According to RPBE, a Mn7 N2 Zn1(0 0 1) slab in P4/mmm (remark: on the MnZn side of (001), next to Mn) has an activation barrier E_a for H2(ads) dissociation calculated with the RPBE functional of 0.19 eV, a RPBE energy of the H2 dissociation transition state relative to the gas-phase molecule and clean surface of 0.02 eV and a RPBE dissociative adsorption energy of H2 (adjacent fragments) of -0.05 eV.
According to r²SCAN+rVV10, ordered In0.5Al0.5N in I-42d has a net spin moment of 0.00 μ_B/atom.
According to r2SCAN, alpha-LiAlO2 in R-3m has a calculated density of 3.43 g/cc and a cohesive energy of 5.68 eV/atom. As measured, it has a density of 3.4 g/cm³ (α, theoretical density).
At the r²SCAN+rVV10 level, CrTiTe4 in C2/m shows a mean atomic volume of 26.9 A^3/atom.